First-principles data

According to PBEsol, a germanium substitutional on aluminum (GeAl) in LaZn2Al2 intermetallic (I4/mmm, #139) (1 in 10) has a substitution energy of -0.07 eV. According to r²SCAN, a palladium substitutional on nickel (PdNi) in BaNi2Cu3 intermetallic (Cmcm, #63) (1 in 8) has a substitution energy of -0.60 eV. According to PET-MAD-S 1.6 (machine-learned potential), a cadmium substitutional on gallium (CdGa) in Ti4GaSiC2 (P-6m2, #187) (1 in 4) has a substitution energy of 1.13 eV. At the HSE06 level, a gallium substitutional on silicon (GaSi) in HfRh4Zn2Si (hafnium rhodium zinc silicide) (P4/mmm, #123) (1 in 4) shows a substitution energy of -0.05 eV. At the r2SCAN+rVV10 level, Ir substituting for Pt in TiTaPtAl3 (Amm2) (1 in 6) shows a substitution energy of 0.59 eV. According to r²SCAN, Pt substituting for Fe in FeNi5 (Amm2) (1 in 6) has a substitution energy of 0.04 eV. According to r2SCAN+SOC, an indium substitutional on germanium (InGe) in Ti5GeSb2 (C2/c, #15) (1 in 4) (remark: doubtful: it includes the strain energy of another functional's geometry) has a substitution energy of 1.58 eV. At the r2SCAN+rVV10 level, a silver substitutional on lead (AgPb) (6-fold site) in Pb3O4 (lead oxide) (P42/mbc, #135) (1 in 12) shows a substitution energy of 3.85 eV. At the MS0 level, a hafnium substitutional on zirconium (HfZr) (site 2 of 2) in Zr2Ta2WC5 (zirconium tantalum tungsten carbide) (Cm, #8) (1 in 6) (remark: doubtful: it includes the strain energy of another functional's geometry) shows a substitution energy of -0.11 eV. According to LDA, a fluorine substitutional on carbon (FC) in CuBC4N4 (P-43m, #215) (1 in 16) (remark: doubtful: it includes the strain energy of another functional's geometry) has a substitution energy of 1.60 eV. According to r²SCAN, a niobium substitutional on hafnium (NbHf) in Hf2MnPd9 intermetallic (P4/mmm, #123) (1 in 4) has a substitution energy of 1.58 eV. At the LDA level, Sb substituting for Se (next to 4 Zn) in CdZn3Se4 (P-4m2) (1 in 16) (remark: doubtful: it includes the strain energy of another functional's geometry) shows a substitution energy of 2.36 eV. According to PBEsol, a carbon substitutional on boron (CB) in PdNi2B (palladium nickel boride) (Cmcm, #63) (1 in 6) has a substitution energy of 1.85 eV. At the BLYP level, an iodine substitutional on selenium (ISe) (next to 1 Hg and 3 Mg) in MgHgSe2 (magnesium mercury selenide) (Pmn21, #31) (1 in 16) (remark: doubtful: it includes the strain energy of another functional's geometry) shows a substitution energy of 0.56 eV. According to r2SCAN+D3(BJ), a copper substitutional on zinc (CuZn) in Cd3ZnSSe3 (Amm2, #38) (1 in 4) has a substitution energy of 1.91 eV. At the PET-MAD-S 1.6 (machine-learned potential) level, a tin substitutional on aluminum (SnAl) in Sc9ZrAl2 intermetallic (P4/mmm, #123) (1 in 4) shows a substitution energy of -0.99 eV. At the HSE06 level, a gold substitutional on silver (AuAg) in Y2AgSn intermetallic (P4/mmm, #123) (1 in 8) shows a substitution energy of -0.85 eV. According to r²SCAN, Sn substituting for Al (site 1 of 2) in TiPd4Al3 (R-3m) (1 in 12) has a substitution energy of 1.43 eV. At the r²SCAN level, a phosphorus substitutional on carbon (PC) in Nb3Mo3CN5 (P3m1, #156) (1 in 4) shows a substitution energy of 2.34 eV. According to r²SCAN, Nb substituting for Ti in Ti2IrRhCo2Al2 (P-4m2) (1 in 8) has a substitution energy of 1.00 eV. According to r²SCAN, Rh substituting for Nb in NbTe4 (C2/c) (1 in 6) (remark: doubtful: it includes the strain energy of another functional's geometry) has a substitution energy of 2.50 eV. At the r²SCAN level, a tin substitutional on aluminum (SnAl) (site 2 of 5) in In2Al5As7 (indium aluminum arsenide) (Cm, #8) (1 in 15) (remark: doubtful) shows a substitution energy of 1.99 eV. At the PBEsol level, an iridium substitutional on copper (IrCu) in Cu3Au-type PdCu3 (1 in 24) shows a substitution energy of 0.95 eV. At the PBEsol level, a gallium substitutional on aluminum (GaAl) in LiCuAl2Se4 (lithium copper aluminum selenide) (I-42m, #121) (1 in 8) shows a substitution energy of 0.65 eV.